Calculated properties

| crystal | case | method | remark | result |
|---|---|---|---|---|
| COOH on Mo(110) with 6.2 preadsorbed O atoms per nm² | slab cell with a surface area of 1.12 nm² | optB88-vdW//rev-vdW-DF2 | the same calculation in rev-vdW-DF2 missed its lab check on clean surfaces | reaction energy to form it from the gases H₂O, CH₄ and H₂ 0.75 eV; coverage-induced change in adsorption energy from the clean surface (positive if weaker) 0.23 eV |
| Ti(CH₃)Br₃ adsorbate on Al-terminated γ-TiAl (110) | - | r2SCAN+rVV10//rev-vdW-DF2 | the same calculation in rev-vdW-DF2 missed its lab check; the slab's lower magnetic state isn't used | formation energy (reference phases: Ti(s), HBr(g), CH₄(g), H₂(g)) -5.71 eV |
| Ir(cyclo[CH2CH2CHCHCH2CHCHCH]) adsorbed on Al/Ir-terminated IrAl(110) | - | RPBE//rev-vdW-DF2 | the same calculation in rev-vdW-DF2 missed its lab check | formation energy referenced to solid Ir and gas-phase CH₄ and H₂ 9.69 eV |
| N_O defect in melt-quenched amorphous InGaZnO₄ (quench rate: 3 K/ps) | on a threefold O site with In neighbors at 2.06, 2.09 and 2.10 Å in the pristine host, Fermi energy at the conduction band edge, with respect to ½N₂ and ½O₂ | HISS | a learned potential made the glass; not checked against measurements, and a related check on crystals missed; a single hole may be bound too weakly; one site in one model | energy required to form the defect in charge state 0 4.73 eV |
| HCO on Ru(101̄5) | - | RPBE//rev-vdW-DF2 | the same calculation in rev-vdW-DF2 missed its lab check | reaction energy to form it from the gases CH₄, H₂O and H₂ 1.53 eV |
| O interstitial in amorphous In-Ga-Zn-O (In:Ga:Zn = 5:1:6) | at a site where it rests at charge 0 as a peroxide ion, with O bonded to Zn at 1.97 Å, Zn at 1.99 Å, and O bonded to In at 2.15 Å, In at 2.24 Å, Fermi level at the conduction band minimum, against ½O2 | DD-PBE0 | a learned potential made the glass; not checked against measurements, and a related check on crystals missed; one site in one model | energy required to form the defect in charge state 0 0.86 eV; energy required to form the defect in charge state -2 -0.63 eV |
| interstitial N₂ in amorphous Ga-Zn-O (Ga:Zn = 1:5) | void-adjacent site where it sits as molecular N₂ in charge state 0, neither N bonded to a metal, E_F at the CBM, relative to N₂ gas | HISS | a learned potential made the glass; not checked against measurements; without dispersion; one site in one model | energy required to form the defect in charge state 0 0.75 eV |
| Al/Ni-terminated NiAl(110) with adsorbed CN | - | RPBE//rev-vdW-DF2 | the same calculation in rev-vdW-DF2 missed its lab check | reaction energy to form it from the gases CH₄, NH₃ and H₂ 2.97 eV |
| CH₃CH₂CH₂CH₂ on Ir(111) | - | rev-vdW-DF2 | this method missed its lab check | formation energy w.r.t. CH₄(g) + H₂(g) 1.80 eV |
| AlH₂ on Rh(111) | - | rev-vdW-DF2 | this method missed its lab check; a bond is so stretched that an adsorbate may be little more than its pieces | formation energy relative to Al(s) and H₂(g) -1.90 eV |
| Ir(CH3NC(CH2)NCH3) adsorbed on Si-terminated IrSi(011) (axes b < a < c) | - | optB88-vdW//rev-vdW-DF2 | the same calculation in rev-vdW-DF2 missed its lab check | formation energy (reference phases: Ir(s), CH₄(g), NH₃(g), H₂(g)) 3.72 eV |
| interstitial Cl in amorphous In-Ga oxide (In:Ga = 1:5) | at a site where it rests at charge -1 as a chloride ion, with Cl bonded to Ga at 2.43 Å, Fermi level at the conduction band minimum, against ½Cl2 | DFT-r2SCAN | a learned potential made the glass; not checked against measurements; one site in one model | energy required to form the defect in charge state -1 -1.60 eV |